Within EAM (force field), Pd2 Ta5 [I4/mmm, No. 139] is found to have a lowest optical-branch frequency at the BZ center (negative for an imaginary mode) of 61.53 1/cm.
Bi2 Cd2 Ge1 P2 Sn1 [C2, No. 5] was studied in PBEsol, where its lowest optical-branch frequency at the BZ center (negative for an imaginary mode) equals 29.71 1/cm.
Within rVV10, C6H13ClN2 [Cmc21] (at 2 GPa) is found to have a lowest optical-branch frequency at the BZ center (negative for an imaginary mode) of 74.89 1/cm.
Within rev-vdW-DF2, ordered Sn0.5Si1.5O3 [R3, No. 146] is found to have a lowest optical-branch frequency at the BZ center (negative for an imaginary mode) of 142.8 1/cm.
Ag7 Pt1 [Fm-3m, No. 225] was studied in MACE-MPA-0 (machine-learned potential), where its lowest optical-branch frequency at the BZ center (negative for an imaginary mode) equals 66.76 1/cm.
Within LDA, Ge2 La1 Os2 [I4/mmm, No. 139] is found to have a lowest optical-branch frequency at the BZ center (negative for an imaginary mode) of 91.48 1/cm.
Within PBEsol, Cu4Rh2NiAl7 [C2/m] is found to have a lowest optical-branch frequency at the BZ center (negative for an imaginary mode) of 88.18 1/cm.
Within PET-OMat-S (machine-learned potential), La2 Ni1 Si3 [P-62m, No. 189] is found to have a lowest optical-branch frequency at the BZ center (negative for an imaginary mode) of 19.46 1/cm.
Within PET-OMat-S (machine-learned potential), YCrRh6 [P4/mmm] is found to have a lowest optical-branch frequency at the BZ center (negative for an imaginary mode) of 78.93 1/cm.
Cu1 Ga3 Y2 Zn4 [P-4m2, No. 115] was studied in PBEsol, where its lowest optical-branch frequency at the BZ center (negative for an imaginary mode) equals 55.23 1/cm.
Within PET-OMat-S (machine-learned potential), Mg5SnS5Se [Pm] is found to have a lowest optical-branch frequency at the BZ center (negative for an imaginary mode) of 83.53 1/cm.
Within PBEsol, Cr2 Cu2 S5 Sr2 Te1 [Pm, No. 6] is found to have a lowest optical-branch frequency at the BZ center (negative for an imaginary mode) of 61.81 1/cm.
Fe4 Mo1 V5 [P4/mmm, No. 123] was studied in r2SCAN (remark: doubtful), where its lowest optical-branch frequency at the BZ center (negative for an imaginary mode) equals 71.86 1/cm.
sulphur [I4/mmm, No. 139] was studied in r2SCAN+D3(BJ), where its lowest optical-branch frequency at the BZ center (negative for an imaginary mode) equals 195.4 1/cm.
Within PET-OMAD-S (machine-learned potential), Bi2AlS4Cl [C2/m] is found to have a lowest optical-branch frequency at the BZ center (negative for an imaginary mode) of 45.00 1/cm.
Within PET-OMat-S (machine-learned potential), BaPtNiAl5 [Imm2] is found to have a lowest optical-branch frequency at the BZ center (negative for an imaginary mode) of 50.94 1/cm.